Simulation summary

Compound	System	Functional	Remark	log10 of the desorption rate constant of the gaseous product in s⁻¹ at 250 °C	log10 of the reaction probability at 250 °C
amorphous SiO2 with 4.1 OH per nm²	reaction Mo(CO)6 → Mo(CO)5* + CO at a full inhibitor layer of bis(dimethylamino)dimethylsilane (bound by SiMe2(NMe2)2 + H* → SiC4H12N* + C2H7N; 2.1 per nm²), less one molecule per cell,, 1.45 nm² cell, gas at 10 Pa	transition-state theory on r2SCAN+rVV10	not checked against measurements; one patch of a glass that a learned potential made; the reference layer relaxed to a lower form; the slab has a lower form; with estimated vibrations	12.5	-12.6